First-principles data

formula	symmetry	system	observed	method	remark	result
ordered Cs0.5Rb0.5KS	P4mm	-	-	r2SCAN meta-GGA	-	heat of formation -1.23 eV per atom
SnGe3SSe3	R3m	-	-	CAM-B3LYP	-	computed band-gap energy 2.09 eV
Ga3AsN2	Cmc2_1	-	-	SOGGA	-	heat of formation -0.36 eV per atom
Ti2TaAl3	Cmmm	-	-	optB88-vdW	-	density of states within about 0.2 eV of the Fermi energy 0.678 states/eV per atom
FeSi-type PdAl	-	-	a = 4.867 Å (FeSi type (B20), high-temperature phase); PdAl (rhombohedral, R-3): density = 7.75 g/cm³ (298 K, X-ray density, X-ray diffraction)	r2SCAN meta-GGA	-	lattice parameter along the a axis 4.864 Å; mass density 7.698 g/cm3; average nearest-neighbor distance 2.555 Å; minimum first-shell coordination distance d_min of Al 2.555 Å; longest Al–X distance (X = first-shell neighbor) 2.648 Å
Ge2Si3C3	P3m1	+4.5% shear strain between [11-20] and [1-100]	-	r2SCAN meta-GGA	doubtful: two programs disagree under PBEsol	longest Si–X distance (X = first-shell neighbor) 2.332 Å
CuInAl3GaSe8	R3m	-	-	SevenNet-0 (machine-learned potential)	-	C44 15.04 GPa; Poisson's ratio (Voigt–Reuss–Hill average) 0.383; polycrystalline longitudinal elastic wave velocity v_l 4.303 km s⁻¹; aggregate shear-wave velocity V_S 1.877 km s⁻¹; Debye temperature from elastic constants 223.2 K
Mn2OsSn	F-43m	-	-	TM	-	density of states within about 0.2 eV of the Fermi energy 1.023 states/eV per atom; mean carrier speed at the Fermi energy 2.068 10⁵ m/s; spin polarization near E_F -31.57 %; largest atomic spin magnetic moment 3.493 μB